Calculated properties

With r²SCAN+D3(BJ), we obtain for a substitutional Zr impurity at the Hf site (Zr_Hf) (site 3 of 3) in Hf3NbMo2N6 (R3, no. 146) (1 of 12 replaced) a density of states within about 0.4 eV of the Fermi energy of 0.265 states/eV per atom.